Task: estimate the r2SCAN result for the (10-11) surface of NbMn2 (P63/mmc).
Answer: surface energy 2.41 J/m²

Task: estimate the r²SCAN+rVV10 result for the (11-20) surface of BiHg3SeS3Br (P63mc).
Answer: surface energy 0.50 J/m²

Task: estimate the r2SCAN result for the (103) face of scandium manganese gallium germanide (ScMn$_{2}$GaGe) (#107).
Answer: surface energy 1.11 J/m²

Q: What does r²SCAN+U+rVV10 give for the (111) face of cesium manganese chloride (Cs$_{3}$MnCl$_{5}$) (#140)?
A: The surface energy is 0.30 J/m².